Calculated properties

Compound; Case; Theory; Remark; Initial-state Ga 1s binding-energy shift (relative to its element's mean in the defect-free film) [eV]; Initial-state Ga 1s binding-energy shift (relative to the same atom without the defect) [eV]
InGaZnO4 (amorphous, quench rate = 3 K/ps); "Ga atom (neighbours O at 1.84, 1.84, 1.86 and 1.90 Å; nearest metal Zn at 3.08 Å; 3.13 Å from the defect) at an O vacancy (charge +2; the missing O was bonded to 1 Ga and 2 Zn; nearest metals Ga at 2.0 Å, Zn at 2.1 Å, Zn at 2.7 Å, Ga at 3.1 Å and Ga at 3.1 Å)"; r2SCAN; "not checked against measurements; a learned potential made the glass; the structure isn't a minimum in HSE06; includes a lasting rearrangement of the glass; without the cell's charged background, about 0.2 eV higher per unit of positive charge; with the core hole its sign may differ"; -0.42; -0.47